step in which adsorbed W(CO)₆ and adsorbed O react to give adsorbed W(CO)₅ and adsorbed CO₂ on W(110) / rev-vdW-DF2 (remark: DFT didn't follow the whole path) / breaking W-C bond distance at the TS: 2.04 angstrom / r(C···O) of the newly forming bond in the transition structure: 2.79 angstrom / imaginary frequency of the transition state (magnitude, rigid slab): 40 cm⁻¹ / Bader charge on the adsorbate in the transition state (net): -1.37 e / zero-point energy correction to the forward activation energy: -0.03 eV